Simulation summary

According to PBEsol on HSE06 geometries, a pair made of a nitrogen dopant on an oxygen site and a magnesium dopant on a hafnium site in monoclinic hafnium(IV) oxide [P2_1/c, no. 14] (charge +2, spin 1/2, on the O site with 3 Hf at a mean 2.08 Å, about C1 symmetry, nucleus: Hf with 7 O at 2.07 to 2.26 Å, 3.31 Å from the atom with the most spin) (remark: the isotropic part lacks core polarization) has an isotropic ¹⁷⁷Hf hyperfine coupling a of 23.8 MHz and an axial ¹⁷⁷Hf hyperfine coupling b (A∥ = a + 2b) of 2.79 MHz.